DFT results

| Compound | Symmetry | Case | Functional | Remark | Result |
|---|---|---|---|---|---|
| stannous oxide | P4/nmm | cleavage on the (001) plane, litharge prototype, split between atomic layers separated by 2.48 Å, both new surfaces ending in Sn | optB88-vdW on rescaled r2SCAN+rVV10 geometries | not checked against measurements | ideal work of separation to form two surfaces relaxed with (1×1) periodicity 0.442 J m-2; ideal work of separation W_sep to create two unrelaxed surfaces 0.428 J m-2; maximum cohesive stress σ_max for rigid separation, estimated at the r2SCAN+rVV10 peak position 1.62 GPa |
| CdSe | F-43m | cleavage on the (111) plane, with a stepped cut in a cell of 8.67 × 8.67 Å at 60° | PBEsol on rescaled r2SCAN geometries | not checked against measurements; may depend on the slab's thickness | relaxed W_sep (two-surface total, lowest-energy r2SCAN geometry found) 0.912 J m-2 |
| Cu | Fm-3m | cleavage through a sheet of In on Cu sites in the (100) plane, 3.92 In per nm² or 1 per 4 primitive cells of the plane, neutral cell, cut between atomic planes 1.79 Å apart | r2SCAN meta-GGA | not checked against measurements | relaxed work of separation W_sep (both surfaces combined) 2.70 J m-2 |
| iridium | Fm-3m | cleavage through a sheet of Ni on Ir sites in the (111) plane, Γ_Ni = 3.91 nm⁻² (1 per 4 primitive 2D cells), cell charge q = 0, cleaved between atomic planes spaced by 2.22 Å | PBEsol on rescaled r2SCAN geometries | not checked against measurements; may be of another magnetic state | relaxed work of separation W_sep (both surfaces combined) 5.30 J m-2 |
| IrAl₃ intermetallic | P6₃/mmc | cleavage on the (0001) plane, Na₃As prototype, cleavage between planes spaced 1.24 Å, both surfaces ending in Al | r2SCAN+rVV10 on r2SCAN geometries | not checked against measurements; r2SCAN probably overstates the clean faces' magnetism; may depend on the slab's thickness | ideal work of separation to form two surfaces relaxed with (1×1) periodicity 3.33 J m-2 |
| strontium titanium oxide | Pm-3m | cleavage on the (110) plane, cubic perovskite, step-terminated cut, periodic cell of 5.52 Å by 7.81 Å in the cleavage plane | r2SCAN+rVV10 on r2SCAN geometries | not checked against measurements; in r2SCAN the structure is unstable, or nearly so, even before it's strained; may depend on the slab's thickness | relaxed W_sep (two-surface total, lowest-energy r2SCAN geometry found) 2.91 J m-2 |
| Pt2Si | I4/mmm | cleavage on the (110) plane, with a stepped cut in a cell of 5.58 × 5.96 Å | RPBE on rescaled r2SCAN geometries | not checked against measurements | relaxed W_sep (two-surface total, lowest-energy r2SCAN geometry found) 2.72 J m-2 |
| TaSi2 | P6222 | cleavage on the (0001) plane, C40 structure, cut between atomic planes 2.19 Å apart, with Ta and Si outermost on both sides | r2SCAN meta-GGA | not checked against measurements | ideal work of separation to form two surfaces relaxed with (1×1) periodicity 5.02 J m-2; ideal work of separation W_sep to create two unrelaxed surfaces 5.29 J m-2; ideal cleavage strength (rigid separation) 39.4 GPa; crack opening at the maximum of the traction–separation curve 0.54 Å; rigid separation energy per cut bond 1.09 eV |
| SiO2 | P41212 | cleavage on the (101) plane, α-cristobalite structure, cut between atomic planes 0.43 Å apart, with O outermost on both sides | r2SCAN meta-GGA | not checked against measurements; may depend on the slab's thickness; the slab may have begun to change phase, so it may depend on the thickness; the clean faces are a reconstruction, which may need heat to form | ideal work of separation to form two surfaces relaxed with (1×1) periodicity 1.769 J m-2 |
| aluminium nitride | P6₃mc | cleavage on the (0001) plane, wurtzite-type, stepped fracture surface in a 6.21 Å × 6.21 Å cell with 60° between the cell vectors | r2SCAN meta-GGA | not checked against measurements; may depend on the slab's thickness | relaxed W_sep (two-surface total, lowest-energy r2SCAN geometry found) 6.01 J m-2 |
| ZrB2 | P6/mmm | cleavage on the (11-20) plane, AlB2-type structure, with a stepped cut in a cell of 5.49 × 7.10 Å | PBEsol on rescaled r2SCAN geometries | not checked against measurements | relaxed W_sep (two-surface total, lowest-energy r2SCAN geometry found) 7.16 J m-2 |
| Si | Fd-3m | cleavage on the (310) plane, a cut that shares one atomic plane's atoms between the two sides | r2SCAN+rVV10 on r2SCAN geometries | not checked against measurements | ideal work of separation to form two surfaces relaxed with (1×1) periodicity 3.61 J m-2 |
| zinc(II) oxide | P6₃mc | cleavage on the (0001) plane, wurtzite-type, stepped fracture surface in a 6.48 Å × 6.48 Å cell with 60° between the cell vectors | PBEsol on rescaled r2SCAN geometries | not checked against measurements; may depend on the slab's thickness | relaxed W_sep (two-surface total, lowest-energy r2SCAN geometry found) 2.84 J m-2 |
| germanium | Fd-3m | cleavage on the (111) plane, fracture between atomic planes initially 2.46 Å apart, faces reconstructed with lateral cell size 4.02 × 6.96 Å | HSE06 on r2SCAN geometries | not checked against measurements | relaxed W_sep (two-surface total, lowest-energy r2SCAN geometry found) 2.25 J m-2 |
| ZrO2 | P42/nmc | cleavage on the (101) plane, tetragonal structure, cut between atomic planes 1.17 Å apart, with O outermost on both sides | r2SCAN+rVV10 on r2SCAN geometries | not checked against measurements | ideal work of separation to form two surfaces relaxed with (1×1) periodicity 2.97 J m-2; ideal work of separation W_sep to create two unrelaxed surfaces 3.22 J m-2; ideal cleavage strength (rigid separation, estimated at the opening where the r2SCAN stress peaks) 26.2 GPa |
| strontium difluoride | Fm-3m | cleavage on the (110) plane, fluorite structure, cleaved between atomic layers 2.05 Å apart, both surfaces terminated by Sr and F | PBEsol on rescaled r2SCAN geometries | not checked against measurements | ideal work of separation to form two surfaces relaxed with (1×1) periodicity 1.162 J m-2; ideal work of separation W_sep to create two unrelaxed surfaces 1.347 J m-2; ideal cleavage strength (rigid separation, estimated at the opening where the r2SCAN stress peaks) 9.33 GPa |